First-principles data

| Formula | Case | Theory | Remark | O K-edge σ<sub>abs</sub> at peak 1 of 5 [Mb] | O K-edge absorption cross section at the 2nd of 5 peaks [Mb] | σ<sub>peak</sub> (O K-edge XAS, peak 3 of 5) [Mb] | Absolute height of the 4th of 5 oxygen K-edge XAS peaks [Mb] | Absolute height of the 5th of 5 oxygen K-edge XAS peaks [Mb] |
|---|---|---|---|---|---|---|---|---|
| non-crystalline InGaZnO<sub>4</sub> | O atom (neighbours Zn at 2.02 Å (which has 4 O), In at 2.13 Å (5 O), In at 2.14 Å (6 O), In at 2.27 Å (6 O)), defect-free, quenched sample 2, 1 eV broadening, energy scale calibrated to ZnO's measured peak | r2SCAN with half a core hole | not checked against measurements; a learned potential made the glass | 0.92 | 0.91 | 1.20 | 0.52 | 0.40 |